Within r²SCAN, the tetragonal AlZn5Ag4 (110) surface [No. 123] (slab thickness = 5.9 Å) (remark: doubtful: the k-mesh, or the interpolation on it, may be too coarse) is found to have a nearest-neighbor distance averaged over all atoms of 2.761 angstrom, a slab thickness d between the centres of the outermost atoms of 4.131 angstrom and a shortest interatomic distance d_min of 2.744 angstrom.
Within r2SCAN+SOC, the tetragonal CuPd3Pt2 (110) surface [No. 123] (slab thickness = 7.8 Å) is found to have a work function φ of 5.18 eV.
Within r²SCAN, the (010) surface of Sr6Zn5Al [Cmmm] (16.2 Å film) is found to have a work function φ of 2.76 eV.
the monoclinic Y2Fe2CSn2 (010) surface [No. 12] (slab thickness = 6.1 Å) was studied in PBEsol, where its surface energy equals 1.83 J m⁻².
Within WC, monoclinic Ga2PtHf2 [No. 12] is found to have a theoretical band gap of 0.00 eV.
Within PBEsol, tetragonal Al2Mo5Ti [No. 115] is found to have a density of states within about 0.4 eV of the Fermi energy of 0.641 states/eV per atom.
Within HSE06, trigonal MgBa2F6 [No. 164] is found to have a theoretical band gap of 9.54 eV.
tetragonal Zn2ZrMg [No. 123] was studied in HSE06, where its density of states within about 0.2 eV of the Fermi energy equals 0.418 states/eV per atom and its mean Fermi speed equals 6.050 10⁵ m/s.
the tetragonal BiTi2 (100) surface [No. 139] (slab thickness = 8.1 Å) was studied in PBEsol (remark: doubtful: the cells may differ in a second way, such as a distortion that only some of them made, so their differences needn't come from the stated change), where its surface energy equals 1.41 J m⁻².
the cubic InPdPtZr (110) surface [No. 216] (slab thickness = 6.9 Å) was studied in r2SCAN+SOC, where its density of states within about 0.2 eV of the Fermi energy equals 0.526 states/eV per atom.
Cd substituting for Bi (site 1 of 3) in Bi3InSe6 [P21/m] (16.7% Cd) was studied in PBEsol, where its theoretical E_LUMO − E_HOMO equals 0.000 eV.
Within r²SCAN, a Cd-on-As substitution in cubic Cu3AsS4 [No. 215] (1-in-4 replacement) is found to have a substitution energy of -0.94 eV.
Within PBEsol, SrAg2GeSi [I4mm] is found to have an enthalpy of formation of -0.37 eV atom⁻¹.
A (001)-oriented film of Au2Ni4Si7 (about 8 Å thick, with cobalt in place of the outermost nickel) was studied in PBEsol, where its nearest-neighbor distance averaged over all atoms equals 2.292 angstrom, its thickness between the outermost atoms equals 6.002 angstrom and its shortest interatomic distance between a substituted site and the remainder of the film equals 2.220 angstrom.
A Mg-on-Ag substitution in tetragonal SnAgPt6 [No. 123] (1-in-4 replacement) was studied in mBEEF (remark: doubtful: it includes the strain energy of another functional's geometry), where its substitution energy equals -3.14 eV.
the Heusler AlPd2Ti (110) surface [No. 225] (slab thickness = 15.3 Å) was studied in SOGGA, where its density of states within about 0.2 eV of the Fermi energy equals 0.755 states/eV per atom.
A Ge-on-In substitution in orthorhombic In2Cu3Pd3 [No. 47] (1-in-8 replacement) was studied in BEEF-vdW, where its density of states within about 0.4 eV of the Fermi energy equals 0.364 states/eV per atom.
monoclinic Co4Ru3NiSi3Ge [No. 6] was studied in HSE06, where its theoretical band gap equals 0.00 eV.
A C-on-N substitution (site 5 of 8) in trigonal CrMo2WN4 [No. 156] (dopant: C, 12.5%) was studied in v2-sregTM (remark: doubtful: the average over energy may be far from the value at the Fermi level itself, and can even change the other way), where its density of states within about 0.4 eV of the Fermi energy equals 0.412 states/eV per atom.
Within vdW-DF2, the hexagonal Ta2BP (11-20) surface [No. 194] (slab thickness = 5.0 Å) is found to have a theoretical band gap of 0.00 eV.
Measurements on ZnSe (F-43m) find a band gap of 2.7 eV (p-type). the orthorhombic ZnSe (010) surface [No. 59] (slab thickness = 6.1 Å) was studied in HSE06, where its theoretical band gap equals 2.86 eV.
Within r²SCAN, tetragonal Al8AgWTi2 [No. 99] is found to have a density of states within about 0.4 eV of the Fermi energy of 0.477 states/eV per atom, a near-E_F spin polarization of 1.68 % and a largest local spin magnetic moment μ_spin of 0.737 μ_B.
The neutral Ca vacancy (site 1 of 3) in tetragonal AlMg4Ca5 [No. 123] (40-atom host supercell, chemical potentials taken from the elemental phases) was studied in LDA (remark: doubtful: it includes the strain energy of another functional's geometry), where its energy of formation equals 1.54 eV.
A Pt-on-Ru substitution in rhombohedral RuLaBa2O6 [No. 148] (1-in-4 replacement) was studied in r²SCAN (remark: not the ground state), where its substitution energy equals 2.34 eV.
Within PBEsol+D3(BJ), the (110) surface of KO [Cmce] (4.8 Å film) is found to have a CBM depth below vacuum of 0.93 eV.
K substituting for Na in NaAuO2 [P21/m] (1 in 8) was studied in revTPSS (remark: doubtful: it includes the strain energy of another functional's geometry), where its substitution energy equals 0.03 eV.
tetragonal Ga2ScLa [No. 123] was studied in OFR2, where its density of states within about 0.4 eV of the Fermi energy equals 0.628 states/eV per atom.
Within HSE06, the tetragonal Cu2SrSi2 (100) surface [No. 139] (slab thickness = 6.2 Å) is found to have a work function φ of 3.86 eV.
An Ir-on-Pt substitution in tetragonal AgPt2Zr [No. 139] (1-in-16 replacement) was studied in HSE06, where its density of states within about 0.4 eV of the Fermi energy equals 0.308 states/eV per atom.
Within rev-vdW-DF2, rhombohedral Zn4MgS3Te2 [No. 160] (remark: doubtful: it includes the strain energy of another functional's geometry) is found to have an enthalpy of formation of -0.70 eV atom⁻¹.
The neutral Y vacancy in monoclinic HfY2O5 [No. 15] (32-atom supercell) was studied in r²SCAN, where its cell spin magnetic moment equals 3 μ_B and its largest local spin magnetic moment μ_spin equals 0.805 μ_B.
Within r2SCAN+D3(BJ), monoclinic Zn4Mg2Se4TeS [No. 8] (remark: doubtful: it includes the strain energy of another functional's geometry) is found to have an enthalpy of formation of -0.99 eV atom⁻¹.